Within r2SCAN+rVV10//rev-vdW-DF2, CH3CHNCH3 on the Al-terminated (001) surface of θ-phase CuAl2 (remark: the same calculation in rev-vdW-DF2 missed its lab check) is found to have a ΔE_ads (negative for stable adsorption) of -2.42 eV and a formation energy relative to CH4(g), NH3(g) and H2(g) of 1.49 eV. Within r2SCAN ΔSCF, an In atom (with a share of the trapped electrons; neighbours O at 2.14, 2.16 and 2.19 Å; nearest metal Zn at 2.57 Å; 2.28 Å from the defect) at an O vacancy (charge 0; the missing O was bonded to 1 In, 1 Ga and 2 Zn; nearest metals Zn at 2.1 Å, Ga at 2.2 Å, In at 2.3 Å, Zn at 2.4 Å and Zn at 3.0 Å) in amorphous InGaZnO4 of low density (4.75 g/cm³) (remark: not checked against measurements; a learned potential made the glass) is found to have an E_B(In 3d) − ⟨E_B(In 3d, defect-free film)⟩ of -0.60 eV. CF2/AlN(0001) with NH2 and NH3 on the top-layer Al atoms in a 3:1 ratio (adsorbed as the whole molecule, 1.00 per square nanometre) was studied in rev-vdW-DF2//r2SCAN+rVV10 (remark: not checked against measurements; the slab has an unscreened polarization field; at best metastable, as a reacted form is lower in r2SCAN+rVV10), where its binding energy to the surface (negative if bound) equals -0.24 eV. Within PBE0-D3(BJ)//ωB97X-D3(BJ), the gas-phase dissociative ionization e⁻ + RhOBr2 → RhOBr⁺ + Br + 2 e⁻ (remark: not checked against measurements; a ground state's spin is unsure) is found to have a thermochemical onset at 0 K of 12.10 eV. Al2IrLi (space group Fm-3m, No. 225) (structure optimized with r2SCAN) was studied in r2SCAN + SOC, where its specific Sharvin conductance, (001) plane equals 0.839 ×10¹⁵ S/m², its specific Sharvin conductance, (110) plane equals 0.840 ×10¹⁵ S/m² and its specific Sharvin conductance, (111) plane equals 0.834 ×10¹⁵ S/m². Within r2SCAN+rVV10, a C atom (in CO; bonded to O, and to Ni of the surface) of reacted CO2 (split into O (on Al and Ni) and CO (on Ni)) on bare NiAl(110) surface (adsorbate coverage of 1.08 per nm²) (remark: other products may be lower) is found to have a C-O bond distance of 1.15 Å, a distance from adsorbate C to the bonded surface Ni atom of 1.76 Å and a vertical position with respect to the top non-H surface atom prior to adsorption of 1.7 Å. Within r2SCAN+rVV10, Sc-substituted AlN in the layered hexagonal phase, kept flat, with Sc at 50% cation-site occupancy (zero stress, one Al24Sc24N48 special quasirandom structure (SQS)) is found to have a volume/cation of 23.01 Å3 and a c/a of 1.242. Aluminum on a lattice site in diamond (carbon) (lowest-energy structure taken separately for each charge) was studied in HSE, where its isotropic elastic dipole in charge state -1 with the Fermi level at the VBM (positive for lattice expansion) equals 29.7 eV. Within RPBE-D3(0) on r2SCAN+rVV10 geometries, one He atom on free-standing pristine monolayer 1H-WS2 (remark: r2SCAN+rVV10 missed its lab check on the few such cases measured; partly strain, at r2SCAN+rVV10's lattice constant) is found to have a transition-state energy E_TS for crossing the membrane, relative to the free gas of 6.01 eV, an activation barrier E_a for the physisorbed species to penetrate the sheet of 6.05 eV and an energy needed to climb from the intrapore minimum to the highest point on the way through of 0.078 eV. Within PBEsol ΔSCF on HSE06 geometries, a Si atom (bonded to 4 O at 1.57 to 1.65 Å; 0.5 Å into the amorphous SiO2 from the interface) in a stack of β-phase Ga2O3(010) with an amorphous SiO2 overlayer (remark: atoms' shifts narrowly missed their lab check; one small model of the interface; the frozen core made Si's shifts 12% too large in test molecules) is found to have a Si 2p binding energy shift relative to the average inside the amorphous SiO2 of 0.14 eV, a Si 2p binding energy shift without final-state screening, measured from the average line inside the amorphous SiO2 of 0.54 eV and a final-state contribution to the Si 2p core-level shift relative to the mean line inside the amorphous SiO2 of -0.40 eV. Within r2SCAN+rVV10//rev-vdW-DF2, HCHO(ads) on PtSi(011) (b < a < c setting) with outermost Si layer (remark: the same calculation in rev-vdW-DF2 missed its lab check on binding energies) is found to have a ΔG of adsorption at 200 °C and a pressure of 10 Pa, harmonic adsorbate model of -1.02 eV, a ΔG of adsorption at 300 °C and a pressure of 10 Pa, harmonic adsorbate model of -0.76 eV and a ΔG of adsorption at 400 °C and a pressure of 10 Pa, harmonic adsorbate model of -0.50 eV. Within r2SCAN+rVV10, one Bi atom on free-standing monolayer h-BN with a four-atom hole (one N and its three neighbours) whose 6 rim atoms each carry one H (at the transition state for passing through) is found to have a distance from the sheet's mid-plane of 0.17 Å, a Bader charge of Bi of 0.04 e, a Hirshfeld moment on Bi of 0.63 Bohr magnetons, a total spin magnetic moment of 1 Bohr magnetons, a shortest bismuth–hydrogen distance of 2.42 Å and a shortest bismuth–nitrogen distance of 2.71 Å. Within HSE, Ge-doped, O-deficient polar orthorhombic Pca2_1 ZrO2 with Ge on 6.25% of cation sites and uncompensated vacancies on 1.56% of O sites (zero stress, one Zr30Ge2O63 special quasirandom structure (SQS)) (remark: not checked against measurements) is found to have a Hill average of the bulk modulus, K_H of 187 GPa and a shear modulus (Voigt–Reuss–Hill average) of 93 GPa. An O atom (neighbours Zn at 1.92 Å (which has 4 O), Ga at 2.12 Å (4 O), In at 2.15 Å (6 O), In at 2.25 Å (6 O); 2.8 Å from the defect) at an O vacancy (charge +1; the missing O was bonded to 1 In and 2 Ga; nearest metals Ga at 1.9 Å, In at 2.6 Å, Ga at 2.8 Å, In at 3.2 Å and Ga at 3.5 Å) in amorphous mixed oxide of indium, gallium and zinc in the atomic proportions 2:3:1 was studied in r²SCAN (remark: a learned potential made the glass; it may ionize in a larger cell; this form is never the stable one in HSE06), where its s-projected atomic spin population (PAW sphere) equals 0.009 electrons and its spin-up minus spin-down p occupancy of the atom's PAW sphere equals 0.023 electrons. the gas-phase electron–SiF2I collision process yielding the SiFI⁺ fragment ion, a neutral F atom and 2 free electrons was studied in CCSD(T)//ωB97X-D3(BJ) (remark: not checked against measurements), where its thermochemical onset at 0 K equals 14.09 eV. W on S's site in free-standing monolayer 2H-MoS2 was studied in rev-vdW-DF2 (remark: a lower bound, as the guest's own compounds aren't counted; not checked against measurements), where its defect formation energy in the neutral charge state, Mo-rich limit, bulk bcc W as the W reservoir equals 5.10 eV and its defect formation energy in the neutral charge state, S-rich limit, bulk bcc W as the W reservoir equals 6.44 eV.